Computed values

[HSE06] trigonal Al₃O₃(PO₄) (space group P31m): theoretical energy band gap = 7.15 eV
[GW (G0W0 from r2SCAN)] cubic La₂O₃ (space group Ia3̄), start: r²SCAN: theoretical energy band gap = 5.48 eV; vs expt.: La2O3 (C-form, Ia-3): optical gap = 5.6 eV (film, onset of strong absorption, UV absorption edge)
[HSE06] trigonal Ca₉Sn₃O₂ (space group P3̄m1): theoretical energy band gap = 0.53 eV
[HSE06] cubic K₂NaAlH₆ (space group Fm3̄m): theoretical energy band gap = 3.55 eV
[HSE06] hexagonal K₂Pb₃ThF₁₂ (space group P6̄): theoretical energy band gap = 6.30 eV
[r²SCAN] Ag2Au (space group Immm): theoretical energy band gap = 0.00 eV
[HSE06] tetragonal KOF (space group I4mm): theoretical energy band gap = 5.13 eV
[DD-RSH-CAM with spin-orbit coupling] K2NaTeSe2Cl (space group Amm2): theoretical energy band gap = 2.39 eV
[HSE06] tetragonal CdInAlTe₄ (space group I4̄): theoretical energy band gap = 2.12 eV
[r²SCAN] orthorhombic NbAsO₄ (space group Pna2₁): theoretical energy band gap = 3.27 eV
[HSE06+D3] KO2 (space group C2/c): theoretical energy band gap = 2.38 eV
[r2SCAN+U] orthorhombic CuO (space group Pbcm): theoretical energy band gap = 1.57 eV
[HSE06] hexagonal KCdAs (space group P6₃/mmc): theoretical energy band gap = 0.55 eV
[r2SCAN+rVV10] monoclinic Na₅RhTi₂Se₈ (space group C2/m): theoretical energy band gap = 0.24 eV
[r²SCAN] Be2SiS4 (space group Pmn21): theoretical energy band gap = 3.54 eV
[HSE06] Ag2B4O7 (space group Fdd2): theoretical energy band gap = 3.97 eV
[HSE06+D3] hexagonal ZrCl₂ (space group P6₃/mmc): theoretical energy band gap = 1.38 eV
[HSE06] monoclinic ordered CdAs₀.₂₅P₀.₇₅ (space group P2₁): theoretical energy band gap = 1.01 eV
[HSE06] monoclinic SrAlSiN₃ (space group Cc): theoretical energy band gap = 4.60 eV
[HSE06] Hg2As3P (space group P21): theoretical energy band gap = 1.08 eV
[r2SCAN+rVV10] rhombohedral RbRhS₂ (space group R3̄m): theoretical energy band gap = 1.28 eV
[r²SCAN] orthorhombic Cs₂FeO₄ (space group Pnma): theoretical energy band gap = 1.89 eV
[r²SCAN] LiO2 (space group P4/mbm): theoretical energy band gap = 0.00 eV
[r²SCAN] hexagonal NbBe₂C₂ (space group P6₃/mmc): theoretical energy band gap = 0.00 eV
[r2SCAN+U] monoclinic RhVO₄ (space group P2/c): theoretical energy band gap = 0.00 eV
[HSE06] monoclinic Ba₆Sn₂OS (space group P2₁/c): theoretical energy band gap = 0.80 eV
[DD-r2SCANH with spin-orbit coupling] NaSrCdAlS4 (space group Pc): theoretical energy band gap = 4.57 eV
[r2SCAN+rVV10] MoO2F2 (space group Fmm2): theoretical energy band gap = 3.38 eV
[r²SCAN] cubic Hf₂GeN₄ (space group Fd3̄m): theoretical energy band gap = 0.00 eV
[HSE06+D3] AuAlSnTe4 (space group P2/m): theoretical energy band gap = 0.00 eV
[HSE06] tetragonal ordered Mg₀.₅Cd₀.₅Te (space group I4̄2d): theoretical energy band gap = 2.45 eV
[HSE06] Rb6In23Sb17 (space group P3): theoretical energy band gap = 0.22 eV